HfO2 (Pca21), Ta on Hf's site, charge -2, spin 1/2, about C1 symmetry, nucleus: O with 4 Hf at 2.13 to 2.25 Å, 3.67 Å from the atom with the most spin | r2SCAN on HSE06 geometries (remark: this charge is never the stable one; the electron may be partly the host's own; in a test radical the isotropic part was over 25% off the all-electron value) | isotropic ¹⁷O hyperfine coupling a: -6.78 MHz | axial ¹⁷O hyperfine coupling b (A∥ = a + 2b): -1.62 MHz